{"formula": "corundum-type V2O3", "case": "+0.5% biaxial strain in the (11-20) plane", "observed": "unstrained V2O3 (R-3c): ordered moment = 1.2 μB (for V)", "xc": "PBEsol", "density of states within about 0.2 eV of the Fermi level [states/eV per atom]": 0.304, "spin polarisation near the Fermi level [%]": 18.54, "largest spin moment on one atom [μB]": 1.016}
{"formula": "ordered Ge0.5Si3.5C", "sg": "R3m", "case": "-1.5% biaxial strain in the (11-20) plane", "xc": "HSE06", "density of states within about 0.2 eV of the Fermi level [states/eV per atom]": 0.026}
{"formula": "FeB2", "sg": "P6/mmm", "xc": "PBEsol", "density of states within about 0.2 eV of the Fermi level [states/eV per atom]": 0.650, "mean Fermi velocity [10⁵ m/s]": 3.341, "spin polarisation near the Fermi level [%]": -46.91, "shear modulus (Hill average) [GPa]": 144.1, "Young's modulus (Hill average) [GPa]": 374.1, "elastic constant C11 [GPa]": 588.2}
{"formula": "NbCo2Al", "sg": "P4/mmm", "xc": "rSCAN", "density of states within about 0.2 eV of the Fermi level [states/eV per atom]": 0.672, "mean Fermi velocity [10⁵ m/s]": 4.191}
{"formula": "Li8Pb", "sg": "I4/mmm", "case": "on the lattice of Li8Ge", "xc": "r2SCAN", "density of states within about 0.2 eV of the Fermi level [states/eV per atom]": 0.341}
{"formula": "MgVBr6", "sg": "R-3", "xc": "PBEsol+SOC", "density of states within about 0.2 eV of the Fermi level [states/eV per atom]": 0.637, "largest spin moment on one atom [μB]": 1.245, "largest orbital moment on one atom, in size [μB]": 0.100}
{"formula": "Sc6CuGa2", "sg": "P-62m", "xc": "revTPSS", "remark": "doubtful: the average over energy may be far from the value at the Fermi level itself, and can even change the other way", "density of states within about 0.2 eV of the Fermi level [states/eV per atom]": 1.559}
{"formula": "Ta3Pd2", "sg": "I4/mmm", "case": "+3% biaxial strain in the (100) plane, other dimensions held", "xc": "PBEsol", "density of states within about 0.2 eV of the Fermi level [states/eV per atom]": 0.719, "energy relative to the unstrained cell [meV/atom]": 37.18, "mean in-plane stress, positive in tension [GPa]": 11.67}
{"formula": "AuPd4In", "sg": "Cmmm", "xc": "rVV10", "density of states within about 0.2 eV of the Fermi level [states/eV per atom]": 0.435}
{"formula": "ordered SrPdSi0.5Ge2.5", "sg": "Amm2", "xc": "r2SCAN", "density of states within about 0.2 eV of the Fermi level [states/eV per atom]": 0.344}
{"formula": "TaNi", "sg": "Pm-3m", "case": "on the lattice of TaCu", "xc": "HSE06", "density of states within about 0.2 eV of the Fermi level [states/eV per atom]": 0.550, "spin polarisation near the Fermi level [%]": -45.30, "largest spin moment on one atom [μB]": 0.445}
{"formula": "Co3NiAl2", "sg": "Cm", "case": "-0.8% biaxial strain in the (100) plane", "xc": "HSEsol", "density of states within about 0.2 eV of the Fermi level [states/eV per atom]": 0.270, "spin polarisation near the Fermi level [%]": -15.36, "largest spin moment on one atom [μB]": 1.788}
{"formula": "ordered SrZn1.5Cd2.5", "sg": "P-4m2", "case": "on the lattice of Sr2Zn3Al5", "xc": "r2SCAN", "remark": "doubtful", "density of states within about 0.2 eV of the Fermi level [states/eV per atom]": 0.464}
{"formula": "IrCo3Pt", "sg": "R3m", "xc": "r2SCAN", "density of states within about 0.2 eV of the Fermi level [states/eV per atom]": 0.894, "spin polarisation near the Fermi level [%]": -60.00, "largest spin moment on one atom [μB]": 2.072}
{"formula": "Ba2CoZnN", "sg": "P4/mmm", "xc": "r²SCAN+rVV10", "density of states within about 0.2 eV of the Fermi level [states/eV per atom]": 0.536}
{"formula": "Mn2NiMg3", "sg": "P4/mmm", "xc": "PBEsol", "density of states within about 0.2 eV of the Fermi level [states/eV per atom]": 0.757, "spin polarisation near the Fermi level [%]": -56.66, "largest spin moment on one atom [μB]": 3.221, "magnetocrystalline anisotropy (positive for an easy axis) [meV/atom]": 0.067, "magnetocrystalline anisotropy per volume (positive for an easy axis) [MJ/m³]": 0.705, "orbital moment of the most magnetic element [μB]": 0.019}